Computed values

HSE06 gives a TiFeCuAl(110) slab (space group F-43m, #216) (12.4-Å-thick slab) a computed band gap of 0.00 eV.
r2SCAN+rVV10 predicts that the (001) surface of CrIr2 (space group Cmcm) (8.5 Å film) has a computed band gap of 0.00 eV.
r²SCAN predicts that the (101) surface of Cr3Mn4 (space group I4/mmm) (8.2 Å film) has a computed band gap of 0.00 eV.
r2SCAN+D3(BJ) gives a two-dimensional (2D) nanosheet of NbMoS4 (space group Pmmn, #59) (2 ML) a computed band gap of 0.00 eV.
HSEsol gives a (001)-oriented slab of PtCu4 (film thickness ~7 Å) a computed band gap of 0.00 eV.
r²SCAN gives the (10-10) surface of Ca6AuSb2 (space group P-62m) (14.2 Å film) a computed band gap of 0.00 eV.
r2SCAN+rVV10 predicts that a La3NiSi3(010) slab (space group Imm2, #44) (10.8-Å-thick slab) has a computed band gap of 0.00 eV.
r²SCAN gives a PtAg3(311) slab (space group Pm-3m, #221) (7.3-Å-thick slab) a computed band gap of 0.00 eV.